Computed values

Formula, Symmetry, Theory, Remark, Highest-frequency Γ mode without LO–TO splitting [cm^-1]
Al3Ga2As4Sb, No. 160, MACE-MPA-0 (machine-learned potential), without LO-TO splitting, 332
Cu5Mg3, No. 38, PET-MAD-S 1.6 (machine-learned potential), without LO-TO splitting, 294
delafossite AlAuO2, No. 166, MACE-MPA-0 (machine-learned potential), without LO-TO splitting, 601
ZnZrO3, R3c, DFT-PBEsol, without LO-TO splitting, 728
NiAgCu2, I-4m2, EAM (force field), without LO-TO splitting, 236
WSiC2, No. 156, PET-OMat-S (machine-learned potential), without LO-TO splitting, 769
WMoTe4, Pmma, rev-vdW-DF2, without LO-TO splitting, 276
Ni2GeSi, No. 11, DFT-PBEsol, without LO-TO splitting, 390
Sn2Au2CuAg, No. 71, PET-OMat-S (machine-learned potential), without LO-TO splitting, 150
Ti3CN2, C2/c, MACE-MPA-0 (machine-learned potential), without LO-TO splitting, 684
MoVC, No. 119, PET-OMAD-S (machine-learned potential), without LO-TO splitting, 781
Bi2ZrCa, No. 166, DFT-PBE, without LO-TO splitting, 174
AlGaNiPd, No. 99, PET-OMat-S (machine-learned potential), without LO-TO splitting, 300
CoPdOSe, No. 160, PET-MAD-S 1.6 (machine-learned potential), without LO-TO splitting, 584
SnGeSi4, No. 44, PET-MAD-S 1.6 (machine-learned potential), without LO-TO splitting, 487
Al4CuRu, No. 97, MACE-MPA-0 (machine-learned potential), without LO-TO splitting, 357
Mg2HgZn2Te5, R3m, DFT-PBE, without LO-TO splitting, 271
Al2AgCo, No. 123, DFT-PBEsol, without LO-TO splitting, 354
HfWN2, P-6m2, DFT (LDA), without LO-TO splitting, 602
TaAlLi4O6, No. 38, SevenNet-0 (machine-learned potential), without LO-TO splitting, 824
NiIrTi2Ge2, No. 31, PET-OMat-S (machine-learned potential), without LO-TO splitting, 295
InCu2ScO4, No. 12, MACE-MPA-0+D3(BJ) (machine-learned potential), without LO-TO splitting, 654
RuTiO4, No. 113, MACE-MPA-0 (machine-learned potential), without LO-TO splitting, 678
Mo5W2, No. 12, MACE-MPA-0 (machine-learned potential), without LO-TO splitting, 249
SnSi2Ge3, No. 156, SevenNet-l3i5 (machine-learned potential), without LO-TO splitting, 333
Pd2Co3, No. 12, SevenNet-0 (machine-learned potential), without LO-TO splitting, 219
Al2Ga3As3Sb2, No. 119, DFT-PBE, without LO-TO splitting, 348
Al2Ga2InSb5, No. 160, DFT-PBE, without LO-TO splitting, 309
Ni2CoFe, No. 47, EAM (force field), without LO-TO splitting, 311
AlInCu2O4, No. 166, SevenNet-0 (machine-learned potential), without LO-TO splitting, 741
BiSbSeTe2, No. 160, PET-MAD-S 1.6+D3(BJ) (machine-learned potential), without LO-TO splitting, 182
Sn4Cu, No. 68, PET-OMat-S (machine-learned potential), without LO-TO splitting, 148